{"formula": "ReV2", "sg": "P-3m1", "xc": "DFT (r2SCAN)", "elastic shear modulus [GPa]": 107, "elastic modulus (E) [GPa]": 283}
{"formula": "Be7FeCr4", "sg": "P-3m1", "xc": "DFT (r2SCAN)", "elastic shear modulus [GPa]": 136.2, "elastic modulus (E) [GPa]": 291}
{"formula": "TiB", "sg": "Pnma", "xc": "DFT (r2SCAN)", "elastic shear modulus [GPa]": 202.1, "elastic modulus (E) [GPa]": 462, "experiment": "Young's modulus = 467 GPa (whisker)"}
{"formula": "BiNa2Sb", "sg": "P212121", "xc": "r2SCAN+rVV10", "elastic shear modulus [GPa]": 6, "elastic modulus (E) [GPa]": 17}
{"formula": "InPt2Tm", "sg": "Fm-3m", "xc": "DFT-PBE", "elastic shear modulus [GPa]": 28.1, "elastic modulus (E) [GPa]": 79}
{"formula": "CrCoB", "sg": "Pnma", "xc": "DFT-PBE", "elastic shear modulus [GPa]": 158, "elastic modulus (E) [GPa]": 402}
{"formula": "VMgS2", "sg": "R-3m", "xc": "DFT (r2SCAN)", "elastic shear modulus [GPa]": 58, "elastic modulus (E) [GPa]": 143}
{"formula": "Pb2CaTeO6", "sg": "P21/c", "xc": "DFT (r2SCAN)", "elastic shear modulus [GPa]": 40, "elastic modulus (E) [GPa]": 105}